{"formula": "Cu diffusion along the Σ7(321)[-111] STGB in fcc Au", "xc": "DFT (r2SCAN)", "remark": "this method missed its lab check", "energy barrier for migration along [-111] of the pair formed by Cu on an Au site and an Au vacancy [eV]": 0.44, "energy barrier for migration along [1-45] of the pair formed by Cu on an Au site and an Au vacancy [eV]": 0.50}
{"formula": "gaseous Ga(OiPr)", "case": "name: isopropoxogallium", "xc": "ωB97M-V without VV10//ωB97X-D3(BJ)", "permanent dipole moment (PDM) [D]": 0.88}
{"formula": "the reaction cyclo[C(C(C)(CH2))CHCC(C)CHCH]* → CH2C(C)C(CHC)CHCHCC* on Ru(10-11)", "xc": "optB88-vdW//rev-vdW-DF2", "remark": "the same calculation in rev-vdW-DF2 missed its lab check", "forward activation barrier from the adsorbed reactant [eV]": 0.53}
{"formula": "glassy Ga2O3", "case": "O atom (bonded to 3 Ga at 1.81 to 1.90 Å) (the lower in coupling of 2 such), pristine structure from quench run 1", "xc": "r2SCAN with semicore states", "remark": "such values missed their lab check; a learned potential made the glass", "¹⁷O NMR quadrupolar coupling parameter C_Q [MHz]": 5.30}